Calculated properties

LDA run on aluminum and niobium co-doped tetragonal-phase HfO2 (P42/nmc), at 3.12% and 3.12% of cation sites, respectively, relaxed lattice parameters and positions (zero stress), one Hf30AlNbO64 SQS, no configurational averaging (remark: the same calculation in r2SCAN+rVV10 missed its lab check) finished: energy relative to the polar o-phase (Pca2_1) = 48.4 meV per formula unit
HSE06 on r2SCAN+rVV10 geometries run on antipolar orthorhombic (Pbca) HfO2 with La on 6.25% of the cation sites and compensating vacancies on 1.56% of the O sites, with the dopants filling adjacent cation planes in turn, normal to the polar phase's c axis, no external stress, supercell composition Hf30La2O63 (remark: not checked against measurements) finished: energy relative to the polar o-phase (Pca2_1) = -11.7 meV per formula unit